Crystal & Space group & Case & Functional & Remark & Result \\
\hline
HFeS₂ & Cmcm & at p = 3 GPa & DFT (PBEsol) & doubtful & unit-cell parameter a 3.302 Å; b 14.56 Å; cell length c 4.335 Å; ρ 3.856 g/cm^3; avg. NN distance rNN 1.902 Å; minimum distance from H to its nearest neighbors 1.610 Å \\
AuPdTi₂ & Pmm2 & - & DFT (PBEsol) & - & unit-cell parameter a 2.758 Å; b 4.617 Å; cell length c 4.901 Å; ρ 10.62 g/cm^3; avg. NN distance rNN 2.757 Å \\
In₂ZnAg₂S₅ & P3m1 & +3% (0001) biaxial strain & PBE+D3(BJ) & - & unit-cell parameter a 4.080 Å; cell length c 34.70 Å; ρ 4.455 g/cm^3; avg. NN distance rNN 2.439 Å; minimum distance from Ag to its nearest neighbors 2.398 Å; maximum distance from Ag to its first-shell neighbors 2.672 Å \\